With RPBE, we obtain for the (101) surface of orthorhombic TaHf₃N₂ in Cmcm, no. 63 a ΔE_H (RPBE) of -1.034 eV.
With RPBE, we obtain for the (001) surface of orthorhombic Ba₃O in Cmme, no. 67 a ΔE_H (RPBE) of -0.38 eV.
With RPBE, we obtain for the (010) surface of monoclinic Mn₅Ge in P2₁/m, no. 11 (slab: large) (remark: relaxed again to a volume 11% smaller than its try's) a ΔE_H (RPBE) of -0.63 eV, a ΔE_Cl (RPBE) of -1.60 eV and a difference in energy of adsorption (H minus Cl) at the GGA-RPBE level of 0.97 eV.
Calculations on hexagonal Al₃Ta₂Hf₂ in P6/mmm, no. 191 with RPBE (remark: −0.77 eV and −1.05 eV on other faces) yield a ΔE_H (RPBE) of -0.98 eV.
With RPBE, we obtain for the (010) surface of orthorhombic In₅Ru₆Mo in Cmmm, no. 65 a ΔE_H (RPBE) of -0.28 eV, a ΔE_S (RPBE) of -1.227 eV and a difference in energy of adsorption (H minus S) at the GGA-RPBE level of 0.95 eV.
With RPBE, we obtain for the (001) surface of InSb-IV in Cmcm, no. 63 (remark: relaxed again to a c axis 6% longer than its try's) a ΔE_H (RPBE) of 0.50 eV, a ΔE_OH* (RPBE) of 0.36 eV and a RPBE adsorption energy difference ΔE_H − ΔE_OH of 0.14 eV.
With RPBE, we obtain for the (001) surface of monoclinic ZnAu₁₁Ba in C2/m, no. 12 a ΔE_H (RPBE) of -0.01 eV.
Calculations on Ti8N5 in P-4m2 with RPBE yield a ΔE_H (RPBE) of -0.649 eV.